{"formula": "tetragonal Mn7SiO12", "sg": "I41/acd, No. 142", "xc": "optB86b-vdW", "spin magnetic moment of Mn [μB]": 3.89}